Simulation summary

Within r²SCAN+rVV10 with HSE06 band edges, Te on Mo's site in In2MoO4(TeO3)2 (P21/c) (remark: further charges may be stable) is found to have a (4+/0) transition level above the valence band of 1.25 eV, a (4+/0) transition level below the conduction band of 2.67 eV, a (0/2-) transition level above the valence band of 2.57 eV, a (0/2-) transition level below the conduction band of 1.35 eV, a (2-/3-) triple acceptor level above the valence band of 3.15 eV and a (2-/3-) triple acceptor level below the conduction band of 0.77 eV.

A strontium self-interstitial (Sr_i) in Sr2Zr3O8 (C2/m) was studied in r²SCAN with HSE06 band edges (remark: further charges may be stable), where its (2+/+) double donor level above the valence band equals 4.51 eV and its (2+/+) double donor level below the conduction band equals 0.99 eV.